Simulation summary

We ran mBEEF on the (10-10) surface of Rb2NaRhCl6 [P-3m1] (12.0 Å film) and found that its EA is 3.39 eV.
When a neutral Pt-on-Al antisite (8-fold site) in RuPtNi2Al2 [P4mm] (24-atom cell) is calculated with HISS, the N(E) within ~0.4 eV of EF is 0.482 states/eV per atom.
When the (11-20) surface of Pd6AuIn8 [R-3] (7.8 Å film) is calculated with r2SCAN+SOC, the work function φ is 4.45 eV.
We ran HISS+SOC on orthorhombic AgAlGaPt3 [Pmc21] and found that its calculated bandgap energy is 0.00 eV.
We ran PBEsol on the (11-20) surface of GaBP2 [P3m1] (7.0 Å film) and found that its ionisation energy is 5.34 eV.
When the (001) tetragonal AgSr8 surface [I4/mmm] (6.6 Å thick) is calculated with HISS, the calculated bandgap energy is 0.00 eV.
When cubic AuCuRhZn [F-43m] is calculated with PET-OMAD-S (machine-learned potential), the min. optical phonon freq. at Γ (imag. as negative) is 135.0 cm-1.
We ran r2SCAN on the (101) surface of tetragonal Rb2TeCl6 (rubidium hexachlorotellurate(IV)) [I4/m] (5.9 Å thick) and found that its surface energy γ is 0.08 J m-2.